formula & theory & remark & result \\
\hline
amorphous Zr90Ba10 oxynitride with 40% N & r2SCAN+rVV10 & a learned potential made the glass & density 5.573 g/cm³; Young's modulus 133 GPa; mean coordination of the cations 6.12; mean bond length 2.240 Å; formation energy -2.80 eV/atom \\
68Ta2O5–32La2O3 glass (mol%) & r2SCAN with HSE06's shift & a learned potential made the glass & calculated Tauc gap 4.91 eV; refractive index at 633 nm 2.056 \\
amorphous Si84Mg10P6 oxide & r2SCAN with HSE06's shift & a learned potential made the glass & calculated Tauc gap 7.13 eV; refractive index at 633 nm 1.479 \\
25.2Al2O3–21.1Ta2O5–37.4HfO2–16.3La2O3 glass (mol%) & r2SCAN+rVV10 & a learned potential made the glass & density 6.775 g/cm³; Young's modulus 102 GPa; mean coordination of the cations 5.79; mean bond length 2.106 Å; formation energy -3.41 eV/atom \\
Sb22Ge10Sn10Se58 glass & r2SCAN with HSE06's shift & a learned potential made the glass; this method failed a lab check: Tauc gap, between like materials & calculated Tauc gap 1.29 eV \\
Zr0.44Mg0.31Hf0.25O1.381N0.206 glass & r2SCAN+rVV10 & a learned potential made the glass & density 6.078 g/cm³; Young's modulus 144 GPa; mean coordination of the cations 5.80; mean bond length 2.103 Å; formation energy -3.22 eV/atom \\
23.5Ga2O3–42ZnO–34.6GeO2 glass (mol%) & r2SCAN & a learned potential made the glass & static dielectric constant 10.7 \\
Al0.63Ca0.17Zr0.12Si0.08O0.757N0.505 glass & r2SCAN & a learned potential made the glass & static dielectric constant 11.8 \\
44.9Ta2O5–39.1ZrO2–8.7SiO2–7.2BaO glass (mol%) & r2SCAN with HSE06's shift & a learned potential made the glass & calculated Tauc gap 4.84 eV; refractive index at 633 nm 2.059 \\
50.7ZnO–24.6In2O3–16.2Ga2O3–8.5ZrO2 glass (mol%) & r2SCAN+rVV10 & a learned potential made the glass & density 5.994 g/cm³; Young's modulus 103 GPa; mean coordination of the cations 4.89; mean bond length 2.045 Å; formation energy -1.89 eV/atom \\
Ge40As10Te50 glass & r2SCAN with HSE06's shift & a learned potential made the glass & refractive index at 1550 nm 4.699 \\
40.3Al2O3–21La2O3–38.7SiO2 glass (mol%) & r2SCAN & a learned potential made the glass & formation energy -3.264 eV/atom \\
amorphous Ta52Si33Nb15 oxide & r2SCAN with HSE06's shift & a learned potential made the glass & calculated Tauc gap 4.63 eV; refractive index at 633 nm 1.906 \\
73.9Ta2O5–13.9BaO–12.2HfO2 glass (mol%) & r2SCAN+rVV10 & a learned potential made the glass & density 7.545 g/cm³; Young's modulus 89.2 GPa; mean coordination of the cations 5.99; mean bond length 2.076 Å; formation energy -3.11 eV/atom \\
amorphous Al59Zr26Hf10Si5 oxynitride with 46% N & r2SCAN with HSE06's shift & a learned potential made the glass & calculated Tauc gap 3.64 eV; refractive index at 633 nm 2.153 \\
48.2SnO2–25.6ZnO–23.6MgO–2.6In2O3 glass (mol%) & r2SCAN & a learned potential made the glass & static dielectric constant 13.9 \\